Calculated properties

| Compound | Symmetry | Theory | Result |
|---|---|---|---|
| Li2TlMnBr6 | R-3 | r2SCAN+U+rVV10 | electron mass (in the ab plane) 0.97 m_e; electron mass (along c) 16 m_e |
| ThHfN₂Se | P2₁/m | r²SCAN | electron mass (at 13° from the normal to the ab plane) 0.76 m_e; electron mass (along b) 0.93 m_e; electron mass (at 13° from a) 2.5 m_e |
| (CO2)(Cl2) | C2/m | r2SCAN+rVV10 | electron mass (at 21° from [10−1]) 5.2 m_e; electron mass (along b) 12 m_e; electron mass (at 5° from [101]) 19 m_e |
| Al3O3N | Pnma | r²SCAN | electron mass (along c) 0.37 m_e; electron mass (along b) 0.38 m_e; electron mass (along a) 0.41 m_e |